| Crystal | Case | Theory | Remark | Shortest C–H bond length [Å] | Longest C–H bond length [Å] | Carbon–aluminum bond length [Å] | Perpendicular height above the outermost heavy atom of the adsorbate-free substrate [Å] |
|---|---|---|---|---|---|---|---|
| dried a-SiO<sub>2</sub> with strained, exposed Si atoms and 1.4 free OH groups per nm² | C atom (bonded to 3 H and Al; one of 2 alike) of intact adsorbed AlMe3, at a coverage of 0.69/nm² | r2SCAN+rVV10 | one small patch, and a learned potential made the glass; the surface is metastable, as it has a lower form; partly dissociated, with a bond stretched by over 18%; at best metastable, as a reacted form is lower | 1.09 | 1.10 | 1.94 | 2.1 |